Simulation summary

We ran binary-encounter-Bethe (BEB) theory on G0W0 levels//ωB97X-D3(BJ) on gaseous PbCl (name: lead monochloride) (remark: not checked against measurements; too low, as an outer core shell is left out) and found that its total cross section for ionization by electron impact at 50 eV is 8.80 Å², its total cross section for ionization by electron impact at 70 eV is 8.57 Å², its total cross section for ionization by electron impact at 100 eV is 7.77 Å², its total cross section for ionization by electron impact at 200 eV is 5.59 Å², its total cross section for ionization by electron impact at 500 eV is 3.04 Å² and its total cross section for ionization by electron impact at 1000 eV is 1.79 Å².
When gaseous TaCl4 (name: tantalum tetrachloride) is calculated with binary-encounter-Bethe (BEB) theory on G0W0 levels//ωB97X-D3(BJ) (remark: not checked against measurements), the total cross section for ionization by electron impact at 50 eV is 17.4 Å², the total cross section for ionization by electron impact at 70 eV is 18.0 Å², the total cross section for ionization by electron impact at 100 eV is 17.3 Å², the total cross section for ionization by electron impact at 200 eV is 13.3 Å², the total cross section for ionization by electron impact at 500 eV is 7.65 Å² and the total cross section for ionization by electron impact at 1000 eV is 4.59 Å².
When gaseous Ti(NHMe)(NMe2)3 (name: tris(dimethylamido)(methylamido)titanium) is calculated with binary-encounter-Bethe (BEB) theory on Hartree-Fock orbitals with an ωB97M-V threshold (remark: not checked against measurements), the total cross section for ionization by electron impact at 50 eV is 29.9 Å², the total cross section for ionization by electron impact at 70 eV is 32.0 Å², the total cross section for ionization by electron impact at 100 eV is 31.4 Å², the total cross section for ionization by electron impact at 200 eV is 25.2 Å², the total cross section for ionization by electron impact at 500 eV is 14.9 Å² and the total cross section for ionization by electron impact at 1000 eV is 9.04 Å².
When gaseous SiF(NMe2)2 (name: bis(dimethylamido)fluorosilicon) is calculated with binary-encounter-Bethe (BEB) theory on G0W0 levels//ωB97X-D3(BJ) (remark: not checked against measurements), the total cross section for ionization by electron impact at 50 eV is 19.6 Å², the total cross section for ionization by electron impact at 70 eV is 21.0 Å², the total cross section for ionization by electron impact at 100 eV is 20.5 Å², the total cross section for ionization by electron impact at 200 eV is 16.5 Å², the total cross section for ionization by electron impact at 500 eV is 9.75 Å² and the total cross section for ionization by electron impact at 1000 eV is 5.93 Å².
We ran binary-encounter-Bethe (BEB) theory on Hartree-Fock orbitals with an ωB97M-V threshold on gaseous CrCp(OH) (name: (cyclopentadienyl)(hydroxo)chromium) (remark: not checked against measurements) and found that its total cross section for ionization by electron impact at 50 eV is 14.4 Å², its total cross section for ionization by electron impact at 70 eV is 15.5 Å², its total cross section for ionization by electron impact at 100 eV is 15.4 Å², its total cross section for ionization by electron impact at 200 eV is 12.6 Å², its total cross section for ionization by electron impact at 500 eV is 7.68 Å² and its total cross section for ionization by electron impact at 1000 eV is 4.73 Å².
We ran binary-encounter-Bethe (BEB) theory on G0W0 levels//ωB97X-D3(BJ) on gaseous TiMe3 (name: trimethyltitanium) (remark: not checked against measurements) and found that its total cross section for ionization by electron impact at 50 eV is 14.3 Å², its total cross section for ionization by electron impact at 70 eV is 14.9 Å², its total cross section for ionization by electron impact at 100 eV is 14.3 Å², its total cross section for ionization by electron impact at 200 eV is 11.2 Å², its total cross section for ionization by electron impact at 500 eV is 6.54 Å² and its total cross section for ionization by electron impact at 1000 eV is 3.95 Å².
When gaseous Sc(allyl)3 (name: tris(allyl)scandium) is calculated with binary-encounter-Bethe (BEB) theory on G0W0 levels//ωB97X-D3(BJ) (remark: not checked against measurements), the total cross section for ionization by electron impact at 50 eV is 28.3 Å², the total cross section for ionization by electron impact at 70 eV is 29.5 Å², the total cross section for ionization by electron impact at 100 eV is 28.3 Å², the total cross section for ionization by electron impact at 200 eV is 22.0 Å², the total cross section for ionization by electron impact at 500 eV is 12.8 Å² and the total cross section for ionization by electron impact at 1000 eV is 7.70 Å².
We ran binary-encounter-Bethe (BEB) theory on G0W0 levels//ωB97X-D3(BJ) on gaseous MoO(NH2) (name: amidooxomolybdenum) (remark: not checked against measurements) and found that its total cross section for ionization by electron impact at 50 eV is 9.52 Å², its total cross section for ionization by electron impact at 70 eV is 10.1 Å², its total cross section for ionization by electron impact at 100 eV is 9.89 Å², its total cross section for ionization by electron impact at 200 eV is 8.04 Å², its total cross section for ionization by electron impact at 500 eV is 4.83 Å² and its total cross section for ionization by electron impact at 1000 eV is 2.96 Å².
When gaseous Y(NH2) (name: amidoyttrium) is calculated with binary-encounter-Bethe (BEB) theory on G0W0 levels//ωB97X-D3(BJ) (remark: not checked against measurements), the total cross section for ionization by electron impact at 50 eV is 9.86 Å², the total cross section for ionization by electron impact at 70 eV is 9.55 Å², the total cross section for ionization by electron impact at 100 eV is 8.75 Å², the total cross section for ionization by electron impact at 200 eV is 6.49 Å², the total cross section for ionization by electron impact at 500 eV is 3.66 Å² and the total cross section for ionization by electron impact at 1000 eV is 2.18 Å².
When gaseous Si(NsBu2) (name: (di-sec-butylamido)silicon) is calculated with binary-encounter-Bethe (BEB) theory on G0W0 levels//ωB97X-D3(BJ) (remark: not checked against measurements), the total cross section for ionization by electron impact at 50 eV is 28.8 Å², the total cross section for ionization by electron impact at 70 eV is 29.9 Å², the total cross section for ionization by electron impact at 100 eV is 28.6 Å², the total cross section for ionization by electron impact at 200 eV is 22.2 Å², the total cross section for ionization by electron impact at 500 eV is 12.8 Å² and the total cross section for ionization by electron impact at 1000 eV is 7.69 Å².
When gaseous Nb(NMe2)2 (name: bis(dimethylamido)niobium) is calculated with binary-encounter-Bethe (BEB) theory on G0W0 levels//ωB97X-D3(BJ) (remark: not checked against measurements), the total cross section for ionization by electron impact at 50 eV is 24.3 Å², the total cross section for ionization by electron impact at 70 eV is 25.1 Å², the total cross section for ionization by electron impact at 100 eV is 24.0 Å², the total cross section for ionization by electron impact at 200 eV is 18.7 Å², the total cross section for ionization by electron impact at 500 eV is 10.8 Å² and the total cross section for ionization by electron impact at 1000 eV is 6.54 Å².
When gaseous Zr(tBu)(OMe)3 (name: (tert-butyl)trimethoxozirconium) is calculated with binary-encounter-Bethe (BEB) theory on Hartree-Fock orbitals with an ωB97M-V threshold (remark: not checked against measurements), the total cross section for ionization by electron impact at 50 eV is 25.7 Å², the total cross section for ionization by electron impact at 70 eV is 27.7 Å², the total cross section for ionization by electron impact at 100 eV is 27.5 Å², the total cross section for ionization by electron impact at 200 eV is 22.3 Å², the total cross section for ionization by electron impact at 500 eV is 13.3 Å² and the total cross section for ionization by electron impact at 1000 eV is 8.13 Å².